At the DFT (r2SCAN) level, cubic Mg3SnO (magnesium tin oxide) in Pm-3m, #221 shows a ΔE_f of -1.14 eV per atom.

According to PET-OMat-S (machine-learned potential), tetragonal Co3TlAl2 intermetallic in P4/mmm, #123 (on the lattice of Co3GeAl2) has a lowest optical phonon frequency at Γ (imaginary shown as negative) of 120.1 1/cm.

At the hybrid DFT (HSE06) level, rhombohedral Ca2BiBr (calcium bismuth bromide) in R-3m, #166 (-1% uniaxial strain along [0001]) shows a computed energy gap of 1.17 eV.

At the DFT (LDA) level, fluorite-type cobalt disilicide in Fm-3m, #225 (+2% biaxial strain in the (110) plane) shows a DOS near E_F (about ±0.2 eV) of 0.350 states/eV per atom, an average Fermi velocity of 7.276 10⁵ m/s, a strain energy E_s of 9.526 meV per atom and an average in-plane normal stress (+ tensile, − compressive) of 5.732 GPa.

According to hybrid DFT (HSE06), CrS in P63/mmc (on the lattice of CrSe) has a total magnetic moment per atom of 2.00 μB per atom.

According to hybrid DFT (HSE06), trigonal InAlMo2O8 (indium aluminum molybdenum oxide) in P-3m1, #164 (+0.5% biaxial strain in the (0001) plane) has a computed energy gap of 4.08 eV.

According to LDA+U, tetragonal BaSr3Cu2O4Se2 in I4mm, #107 (remark: doubtful: it includes the strain energy of another functional's geometry) has a Ba2CuO2Se–Sr2CuO2Se mixing energy (P4/mmm endmembers as reference) of 5.643 meV per atom.

According to HISS, trigonal Si7Ge9 in P3m1, #156 (+2.4% uniaxial strain along [0001]) has a computed smallest valence-to-conduction band gap at the same k-point of 1.459 eV, a strain energy E_s of 7.750 meV per atom and a uniaxial stress (tension positive) of 4.810 GPa.